DFT results

Task: estimate the LAK ΔSCF on r²SCAN geometries result for a Ti atom (bonded to 3 N at 1.98 to 2.11 Å, 2 O at 2.15 to 2.17 Å and 1 Cl at 2.35 Å; bonded to the added Cl; in the electrode's outer plane that the polarization points towards) at Cl on O's site (1.5 Å into the orthorhombic Hf0.5Zr0.5O2 from the electrode's outer plane that the polarization points towards) in a stack of orthorhombic Hf0.5Zr0.5O2 thin film between (111)-oriented TiN electrodes, with 5.6 additional oxygen atoms per square nanometer (remark: atoms' shifts narrowly missed their lab check; one small model of the interface; the oxide has a head-to-head domain wall).
Answer: Ti 2p BE shift vs. the same atom without the defect -0.38 eV